LDA on r²SCAN+rVV10 geometries gives a freestanding (001)-oriented Hf₀.₅Zr₀.₅O₂ thin film 6 cation layers thick, cut from the ferroelectric orthorhombic Pca2_1 phase (polar axis c, Hf and Zr in alternate planes, 1×2 cell, with 2 × (OH⁻ added on the positive face and H⁺ added on the negative face), doped with 1 Si for Hf per 53 Å² cell, dopants in the outermost cation layer at the polarization's positive face) (remark: not checked against measurements; sensitive to the arrangement of H) a doping-induced change in the vacuum level difference (positive polar surface minus negative polar surface) of -0.14 eV.